First-principles data

bare Si(100), with buckled dimers (p(2×2)), band of the symmetric C-H stretch of CH3 bonded to N (2 modes per cell) at the reacting site after the step SiMe3(NMe2) → SiMe3* + NMe2*, 1.2 nm² cell by r2SCAN+rVV10 (remark: the product may have lower forms) → lower end of the band's harmonic frequency range 2945 1/cm, ν̃_harm of the band's highest-wavenumber component 2954 1/cm, harmonic frequency ω seen with the IR field perpendicular to the surface plane 2954 1/cm, harmonic vibrational frequency (E ∥ surface) 2947 1/cm
NH$_{2}$/NH-terminated β-Si$_{3}$N$_{4}$(0001) (6.0 NH$_{2}$ nm⁻², 6.0 NH nm⁻²), band of the C-H stretch of CH3 bonded to N (the higher in wavenumber of 2 such; 2 modes per cell) at the reacting site after the step N-H* + SiMe2(NMe2)2 → N-SiMe2(NMe2)* + HNMe2, cell covering 1.5 square nanometres by r2SCAN+rVV10 (remark: such values missed their lab check in r2SCAN+rVV10; the product may have lower forms) → lower end of the band's harmonic frequency range 2979 1/cm, ν̃_harm of the band's highest-wavenumber component 2998 1/cm
α-cristobalite SiO2(101) with 4.9 single silanols per nm², band of the antisymmetric C-H stretch of CH3 bonded to Ga (4 modes per cell) at the reacting site after the step O-H* + GaMe3 → O-GaMe2* + CH4, 1.6 nm² cell by r2SCAN+rVV10 (remark: such values missed their lab check in r2SCAN+rVV10; the product may have lower forms) → lower end of the band's harmonic frequency range 3107 1/cm, ν̃_harm of the band's highest-wavenumber component 3130 1/cm, harmonic frequency ω seen with the IR field perpendicular to the surface plane 3118 1/cm, harmonic vibrational frequency (E ∥ surface) 3111 1/cm